DFT results

GFN1-xTB (tight binding) predicts that InGa4BN6 (P3m1) (remark: without LO-TO splitting) has a maximum zone-center phonon frequency (no LO-TO splitting) of 966 cm^-1.